DFT results

With our DFT code (LDA, rigid bands), we obtain for H|Si1Ge1|H at +1% strain with 6×10¹² electrons per cm² a Stark-effect gap shift ΔE_g of -18 meV, a gate bias of 1.20 V and a gate-stack CET of 2.10 nm.
Calculations on H|Si6|CH3 with 15.5×10¹² electrons per cm² with our DFT code (LDA, rigid bands) yield a Stark-effect gap shift ΔE_g of -102 meV.
Calculations on H|Ge4|NC at +1.5% strain with 11×10¹² electrons per cm² with Quantum ESPRESSO (PBE, charged gate) yield a Stark-effect gap shift ΔE_g of -66 meV.
Calculations on H|Si1Ge1Si1|H at +3% strain with 4×10¹² electrons per cm² with VASP (PBE, rigid bands) yield a Stark-effect gap shift ΔE_g of -11 meV and a gate bias of 1.11 V.